DFT results

α-cristobalite SiO₂(101) surface with 4.9 single silanol groups/nm², reaction O-AlMeCl* + H2O → O-AlMe(OH)* + HCl (co-reactant's ligand exchange; following O-H* + AlMe2Cl → O-AlMeCl* + CH4; the grafted Al is bonded to one O and one OH of the surface), simulation box cross-sectional area: 1.63 nm2; transition-state theory on RPBE//r²SCAN+rVV10 (remark: r2SCAN+rVV10 missed its lab check on barriers; a higher saddle may lie on the way); base-10 logarithm of the forward reaction rate constant (s⁻¹) from the adsorbed complex at 400 °C 1.9